DFT results

| formula | case | method | remark | gallium 2p core-level binding energy minus its mean value in the film without defects [eV] |
|---|---|---|---|---|
| low-density a-InGaZnO4 model with ρ = 5.53 g·cm⁻³ | Ga atom (neighbours O at 1.81, 1.84, 1.86 and 1.89 Å; nearest metal Zn at 3.12 Å), pristine structure from quench run 8 | r²SCAN ΔSCF | not checked against measurements; a learned potential made the glass | 0.29 |